Calculated properties

Crystal  Space group  Case  Theory  Remark  Result  measured
TaMn<sub>2</sub>Ge(110) surface  Fm-3m  film thickness 8.3 Å  r2SCAN+rVV10  -  electronic density of states near the Fermi level (within about 0.2 eV) 0.515 states/eV per atom; spin polarization near the Fermi level -3.17 %; largest local spin magnetic moment μ<sub>spin</sub> 3.631 μB  -
PdTeSe(010) surface  P2<sub>1</sub>/m  film thickness 7.8 Å  DFT (r2SCAN)  -  electronic density of states near the Fermi level (within about 0.2 eV) 0.529 states/eV per atom  -
Gd2BiO2  I4/mmm  (100) surface, 3.9 Å film  DFT (r2SCAN)  doubtful  electronic density of states near the Fermi level (within about 0.2 eV) 0.274 states/eV per atom; spin polarization near the Fermi level -73.93 %  -
Hf<sub>4</sub>Ru<sub>5</sub>Sn  P4/mmm  -  DFT (r2SCAN)  -  electronic density of states near the Fermi level (within about 0.2 eV) 0.204 states/eV per atom  -
hR24-WB<sub>3</sub>  -  -  r2SCAN+SOC  -  electronic density of states near the Fermi level (within about 0.2 eV) 0.088 states/eV per atom  -
Ti<sub>5</sub>Zn<sub>2</sub>Al(100) surface  I4/mmm  film thickness 9.9 Å  DFT (PBEsol)  -  electronic density of states near the Fermi level (within about 0.2 eV) 1.252 states/eV per atom  -
Sc3ZnAl2  P4/mmm  (101) surface, 12.5 Å film  DFT (PBEsol)  -  electronic density of states near the Fermi level (within about 0.2 eV) 0.856 states/eV per atom  -
AuIn<sub>4</sub>Sb(11-20) surface  R-3m  film thickness 9.2 Å  DFT (r2SCAN)  doubtful  electronic density of states near the Fermi level (within about 0.2 eV) 0.334 states/eV per atom  -
Nb<sub>4</sub>AlC<sub>2</sub>P  P-6m2  -  r2SCAN+SOC  -  electronic density of states near the Fermi level (within about 0.2 eV) 0.373 states/eV per atom  -
MgW<sub>4</sub>Ir<sub>5</sub>(110) surface  P4/mmm  film thickness 3.9 Å  hybrid DFT (HSE06)  -  electronic density of states near the Fermi level (within about 0.2 eV) 0.717 states/eV per atom  -
TiAu  -  (100)-oriented slab, approximately 14 Å thick  HSE12s  -  electronic density of states near the Fermi level (within about 0.2 eV) 0.486 states/eV per atom; spin polarization near the Fermi level 1.08 %; largest local spin magnetic moment μ<sub>spin</sub> 1.282 μB  -
Ti<sub>3</sub>MoGa<sub>2</sub>(110) surface  P4/mmm  film thickness 11.3 Å  WC  -  electronic density of states near the Fermi level (within about 0.2 eV) 0.960 states/eV per atom  -
IrNi  I41/amd  (100) surface, 3.6 Å film  vdW-DF-C09  -  electronic density of states near the Fermi level (within about 0.2 eV) 2.080 states/eV per atom  -
Hf2Co2In  P4/mbm  -  r2SCAN+rVV10  -  electronic density of states near the Fermi level (within about 0.2 eV) 0.793 states/eV per atom  -
MgLa2N2  I4/mmm  (100) surface, 9.3 Å film  HISS+SOC  -  electronic density of states near the Fermi level (within about 0.2 eV) 0.321 states/eV per atom  -
MoVC<sub>2</sub>  -  (10-10)-oriented slab, about 10 Å thick, with silicon in place of the outermost carbon  DFT (PBEsol)  -  electronic density of states near the Fermi level (within about 0.2 eV) 0.873 states/eV per atom  -
Mn2IrAl  F-43m  -  DFT (PBEsol)  doubtful  electronic density of states near the Fermi level (within about 0.2 eV) 0.304 states/eV per atom; average band velocity magnitude at E<sub>F</sub> 1.997 10⁵ m/s; spin polarization near the Fermi level 97.36 %; G<sub>Hill</sub> 116.1 GPa; VRH Young's modulus 293.9 GPa; elastic modulus C<sub>11</sub> 306.9 GPa  -
ZrNb<sub>2</sub>C<sub>2</sub>  -  (100)-oriented slab, about 10 Å thick, orientation given in the ordered crystal's axes, with silicon in place of the outermost carbon  DFT (PBEsol)  -  electronic density of states near the Fermi level (within about 0.2 eV) 0.641 states/eV per atom  -
PtAg  P-3m1  -  DFT (r2SCAN)  -  electronic density of states near the Fermi level (within about 0.2 eV) 0.563 states/eV per atom; average band velocity magnitude at E<sub>F</sub> 6.344 10⁵ m/s  -
CaMg<sub>2</sub>Cu<sub>2</sub>(110) surface  Cmc2<sub>1</sub>  film thickness 8.1 Å  DFT (r2SCAN)  -  electronic density of states near the Fermi level (within about 0.2 eV) 0.526 states/eV per atom  -
AgP<sub>2</sub>F<sub>12</sub>  P-1  two-dimensional (2D) nanosheet, number of layers: 1  HSE06+D3(BJ)  -  electronic density of states near the Fermi level (within about 0.2 eV) 0.299 states/eV per atom  -
Cu8In  I4/mmm  (100) surface, 7.8 Å film  DFT-LDA  doubtful  electronic density of states near the Fermi level (within about 0.2 eV) 0.278 states/eV per atom  -
Fe<sub>2</sub>O<sub>3</sub>  R-3c  -  WC  -  electronic density of states near the Fermi level (within about 0.2 eV) 0.774 states/eV per atom; spin polarization near the Fermi level -99.46 %; largest local spin magnetic moment μ<sub>spin</sub> 0.921 μB  ordered moment = 5 μB (α, corundum, for Fe)
LaPtGe<sub>3</sub>(100) surface  I4mm  film thickness 9.0 Å  TM  doubtful  electronic density of states near the Fermi level (within about 0.2 eV) 0.293 states/eV per atom  -